At the RPBE level, Ti at the Σ3 (111)[1-10] symmetric tilt grain boundary in bcc W (solute coverage 1.44 atoms/nm²) (remark: the same calculation in r2SCAN missed its lab check; the solute's site lies off the boundary plane) shows a minimum segregation energy over all sites, relative to the most stable bulk W site (negative if bound) of 0.10 eV. According to rev-vdW-DF2, the reaction Ta(CH3O)4(NH3)* → Ta(CH3O)4* + NH3* on N-terminated ε-TaN(10-11) has a length of the breaking Ta-N bond in the transition state of 3.16 Å, a ν_imag of the transition state (magnitude, slab frozen) of 123 cm⁻¹, a q_Bader(ads) at the TS of -0.39 e and a ZPE difference between transition state and initial state of -0.09 eV. At the r²SCAN level, Hf0.5Zr0.5O2 (Pca2₁) doped with Ce at 12.5% of the cation sublattice ((111)-oriented film at 0% epitaxial strain, biaxial, one Hf14Zr14Ce4O64 special quasirandom structure, uniform switching in which polar layers become spacers and vice versa) (remark: the same calculation in r2SCAN+rVV10 missed its lab check; real films switch at far lower fields) shows a homogeneous-switching coercive field from the path's steepest slope, forward of 10.5 MV/cm and an intrinsic coercive field from the maximum slope of the switching path, backward of 8.7 MV/cm. At the optB86b-vdW on r2SCAN geometries level, vacancy-mediated platinum diffusion in titanium monosilicide (Pnma) (on the Ti site, paired with a V_Ti, axes b < c < a) (remark: the same calculation in r2SCAN missed its lab check) shows an extrinsic diffusion activation energy (fixed vacancy concentration) of 2.68 eV. At the GGA-PBEsol level, wurtzite AlN co-doped with 25% Mg and 25% Zr on the cation sublattice, with the dopants restricted to every other basal plane (supercell of Al24Mg12Zr12N48, σ_ij = 0 for all components) shows a low-frequency dielectric constant for E ⊥ c, clamped cell of 11.17 and a clamped static relative permittivity along the c axis of 13.69. According to RPBE//r2SCAN+rVV10, the ligand transfer F* + AlCl(CH3)2 → Cl* + AlF(CH3)2, which hands Cl to a top Ga atom (originally bonded to 3 F and 2 O) on fluorinated β-Ga2O3 (010) surface with an F coverage of 11.6 nm⁻² (periodic surface cell, 1.37 nm² in area) (remark: not checked against measurements; the ligand ends on another atom; the surface is metastable, as it has a lower form) has a reaction energy from the most strongly bound state found to the separated products of 1.04 eV. According to r2SCAN-D4//rev-vdW-DF2, solid Ru(hfac)3 (molecular crystal, space group P21/c, 4 formula units per primitive cell, hypothetical packing copied from the Cr analogue) (remark: the same calculation in rev-vdW-DF2 missed its lab check on differences between like compounds) has a sublimation energy at 0 K without ZPE of 127.4 kJ/mol, a heat of sublimation at 298 K (approximated as static energy − 2RT) of 122.5 kJ/mol and a D4 dispersion correction to the static sublimation energy of 79.5 kJ/mol. According to r2SCAN+rVV10//rev-vdW-DF2, the surface reaction cyclo[C(CH2CH3)(SiH2)CHCHCHCH](ads) → EtCp(ads) + SiH2(ads) on CoSi2(110) with mixed Co/Si termination (remark: not checked against measurements) has a Δ_rE for separately adsorbed species of -0.17 eV. According to RPBE//r2SCAN+rVV10, the reaction O-H* + O-GaMe2* → (O)2GaMe* + CH4 (later ligand exchange; following O-H* + GaMe3 → O-GaMe2* + CH4; the grafted Ga is bonded to two O of the surface) on (001) surface of monoclinic HfO2, hydroxylated with 7.6 bridging OH per nm² (simulation box cross-sectional area: 1.06 nm2) (remark: not checked against measurements; may be largely strain) has a ΔE_rxn (to separated products) of -0.20 eV, a ΔE to the adsorbed products (before desorption) of -0.06 eV and a gaseous product desorption energy of -0.14 eV. According to r²SCAN, an O atom (bonded to 2 In and 2 Zn; 2.95 Å from the defect) at interstitial H (charge -1; as H on metal; nearest metals Zn at 1.6 Å, Zn at 2.4 Å, In at 2.7 Å, In at 3.3 Å and In at 3.4 Å) in amorphous oxide of In and Zn in the atomic ratio 2:1 (remark: such values missed their lab check; a learned potential made the glass; usually not the lowest form at this charge) has a ¹⁷O quadrupole coupling constant (C_Q) of -2.15 MHz and an EFG asymmetry parameter η of 0.80. According to RPBE, Ag substituting for Si at the coincidence interface of Si-terminated CoSi2(111) with β-Si3N4(0001) (one solute atom per 0.49 nm², matched at 4:1 surface cells, rotated by 0°, Si3N4 strained by -1.2% and -1.2%) (remark: not checked against measurements; an idealized interface, with no sites tried inside the Si3N4; depends on the coverage, as the cell is narrow) has a segregation energy at the most stable site, relative to a substitutional site in bulk CoSi2 (negative = favorable segregation) of -0.49 eV. At the r2SCAN + T-matrix and Boltzmann transport level, interstitial Au in zinc-blende GaAs (F-43m) (charge +1, no free-carrier scattering, 1e20 defects/cm³, 300 K, relaxation-time approximation) (remark: this method missed its lab check on dopants that give free carriers; the defect's scattering is probably a little low) shows a frequency below which phonons contribute 50% of κ_L of 2.0 THz and a phonon mean free path Λ corresponding to a normalized cumulative thermal conductivity of 50% of 57 nm. At the r2SCAN ΔSCF on r2SCAN+rVV10 geometries level, a C atom (in C3H9Si; bonded to 3 H and Si; one of 3 alike) of reacted SiMe3(NMe2) (split into C3H9Si (on O) and C3H9N (with CH3 from the slab, with no bond to the surface)) on OCH3-functionalized α-cristobalite SiO2(101) (4.9 groups/nm²) (surface concentration Γ = 0.61 nm⁻²) (remark: not checked against measurements; other products may be lower) shows an E_B(C 1s) − E_B(C 1s of C bonded to 3 H and one Si in SiMe3(NMe2) gas) of -0.99 eV, an initial-state C 1s binding-energy shift vs. C bound to 3 H and Si in gas-phase (dimethylamino)trimethylsilane (DMATMS) of -0.24 eV and a C 1s binding energy shift due to final-state screening (reference: carbon attached to 3 H and one Si in an isolated SiMe3(NMe2) molecule) of -0.75 eV. According to HSE06 on r2SCAN geometries, an extra Sn atom in amorphous silicon oxycarbide with 9% C and no H (Fermi level at mid-gap) (remark: not checked against measurements; the glass is a bond-switching model; no lower charge was tried) has a minimum-energy charge state q of 0.00 e. At the r2SCAN+rVV10//rev-vdW-DF2 level, an adlayer of dmap on Al-terminated Ni2Al3(10-11) (1.21 nm² cell, dmap: 1-dimethylamino-2-propoxide) (remark: not checked against measurements; lies above a mixture of thinner and denser layers in rev-vdW-DF2) shows a ΔE_f per adsorbate at θ = 3.3 nm⁻² (ref. CH4(g), H2O(g), NH3(g), H2(g)) of 3.18 eV. According to PBEsol on HSE06 geometries, a substitutional cobalt impurity at the boron site in cubic boron nitride (charge 0, spin 1, about Cs symmetry, nucleus: N with 3 B at 1.51 to 1.53 Å and 1 Co at 1.79 Å, 1.79 Å from the atom with the most spin) has a ¹⁴N Fermi contact hyperfine constant of 2.53 MHz, a ¹⁴N dipolar HFCC A_dip (A∥ = A_iso + 2A_dip) of 3.32 MHz, an e²Qq/h (¹⁴N) of -0.84 MHz and a spin density integrated over the atom's Voronoi cell of 0.121 electrons.